{"compound": "C2H5-precovered Ru(0001) (2.9 C2H5 per nm²) with adsorbed O2", "system": "1.02 nm² cell", "method": "rev-vdW-DF2", "remark": "this method missed its lab check on clean surfaces; an adsorbed state may be short-lived; it may split as it lands; the search may have missed a lower arrangement of the layer", "energy of adsorption (negative = exothermic) [eV]": -2.25}